DFT results

rhombohedral ScZr₄Se₈ in R3̄m, neutral V_{Zr} center (site 2 of 2), 26-atom supercell | r2SCAN meta-GGA | electronic DOS in a window of about ±0.4 eV centered on the Fermi energy: 0.357 states/eV per atom
chalcopyrite AgAlTe₂, Pb_{Ag} center, 1-in-8 replacement | HSE06 hybrid DFT | calculated largest energy gap near the Fermi level: 1.425 eV | calculated gap between the highest occupied and lowest unoccupied levels: 0.000 eV; vs measured: undoped AgAlTe2 (chalcopyrite, I-42d): band gap = 2.27 eV (300 K)
ZrMo2SiC4 in P3m1, Ta substituting for Zr, 1 in 4 | r2SCAN+SOC | electronic DOS in a window of about ±0.4 eV centered on the Fermi energy: 0.316 states/eV per atom
TiVCrMn in P4mm, W substituting for Mn, 1 in 8 | r2SCAN+rVV10 | electronic DOS in a window of about ±0.4 eV centered on the Fermi energy: 1.119 states/eV per atom